DFT results

Q: What does DFT-PBE give for a freestanding sheet of SnHfSe2Te2 (-3% biaxial strain in its plane)?
A: The electronic DOS in a window of about ±0.2 eV centered on the Fermi energy is 0.251 states/eV per atom and the mean normal membrane stress (tension positive) is -2.163 N/m.

Q: What does DFT-PBEsol give for trigonal Li2CuN (lithium copper nitride) in #156 (+4.5% uniaxial strain along [11-20])?
A: The electronic DOS in a window of about ±0.2 eV centered on the Fermi energy is 0.095 states/eV per atom, the strain energy per atom is 5.502 meV/atom and the σ_uniaxial (tensile > 0) is 3.926 GPa.

Q: What does DFT-PBE give for hexagonal germanium telluride in #194?
A: The electronic DOS in a window of about ±0.2 eV centered on the Fermi energy is 0.141 states/eV per atom and the total energy with respect to the NaCl-type structure is 53.18 meV/atom.

Task: estimate the DFT-r2SCAN result for rhombohedral SiGe2C in #160.
Answer: electronic DOS in a window of about ±0.2 eV centered on the Fermi energy 0.252 states/eV per atom and ⟨vF⟩ 8.764 10⁵ m/s